{"formula": "gaseous C6H5Cl", "case": "name: chlorobenzene", "xc": "binary-encounter-Bethe (BEB) theory on G0W0 levels//ωB97X-D3(BJ)", "remark": "not checked against measurements", "position of the maximum in the electron ionisation cross-section [eV]": 72}
{"formula": "Mo2C", "sg": "Pbcn", "case": "vacancy-assisted Mn migration, on the Mo site, paired with a V_Mo, axes a < c < b", "xc": "r2SCAN", "remark": "not checked against measurements", "solute–vacancy binding energy (positive = attractive) [eV]": 0.16}
{"formula": "GaP", "sg": "F-43m", "case": "recoil event initiated on the gallium sublattice, primary knock-on atom with 4 bonds to P, initial kinetic energy 35.7 eV, directed along [1 1 0.17], 28° from head-on with a bonded neighbor, aimed 0.5 Å wide of the Ga atom 3.8 Å ahead, one 144-atom simulation at 0 K", "xc": "r²SCAN molecular dynamics", "time of maximum potential energy [fs]": 135.2, "PKA displacement at the potential energy maximum [Å]": 3.97, "d_min(Ga–Ga) reached in the cell [Å]": 1.66, "shortest Ga-P interatomic distance in the supercell during the trajectory [Å]": 1.65, "d_min(P–P) reached in the cell [Å]": 1.87}
{"formula": "W2C", "sg": "P-31m", "case": "Re diffusing interstitially", "xc": "r2SCAN", "q_Bader(Re) at the transition state [e]": -0.12, "local magnetic moment on Re in the transition state [μB]": 0, "relaxation volume at the saddle point [Å^3]": 17.2, "d_min(Re-C) at the TS [Å]": 2.20, "d_min(Re-W) at the TS [Å]": 2.38}
{"formula": "clean Si(001)-2×1 whose outermost atomic layer is As", "case": "reaction Bi (adatom) + As (top layer) → Bi (top layer) + As (adatom) (incorporation of an adatom), A = 2.36 nm² per surface cell", "xc": "r²SCAN+rVV10", "remark": "not checked against measurements", "incorporation energy (negative if favourable) [eV]": 0.61}
{"formula": "pristine GaAs(110)", "case": "Si atom (in Cl5Si2; bonded to 2 Cl and Si, and to As of the surface) of reacted Si2Cl6 (split into Cl5Si2 (on As) and Cl (on Ga)), areal coverage of 0.74 per square nanometer", "xc": "HSE06 ΔSCF on r²SCAN+rVV10 geometries", "remark": "its lab check passed, but had no case like this; other products may be lower", "Si 2p3/2 core ionization energy (relative to the vacuum level of the surface with no adsorbate, calibrated using one experimental peak) [eV]": 107.11}
{"formula": "TiSi", "sg": "Pnma", "case": "vacancy-assisted Rh migration, on the Si site, paired with a V_Si, axes b < c < a", "xc": "r2SCAN", "remark": "not checked against measurements; an upper bound; activation energies built on it missed their lab check", "activation energy for migration in the [010] direction [eV]": 2.25, "upper bound on the 3D migration barrier [eV]": 3.04, "highest transition-state energy among the impurity hops, referenced to the ground-state impurity–vacancy complex [eV]": 1.75}
{"formula": "amorphous indium gallium zinc oxide with an atomic ratio of In:Ga:Zn = 4:1:1", "case": "O atom (neighbours In at 2.12 Å (which has 6 O), In at 2.16 Å (6 O), In at 2.17 Å (6 O), In at 2.26 Å (5 O)), quenched structure 5, no defects", "xc": "LAK ΔSCF on r²SCAN geometries", "remark": "not checked against measurements; a learned potential made the glass", "O 1s core-level binding energy shift relative to the O average in the defect-free film [eV]": 0.10}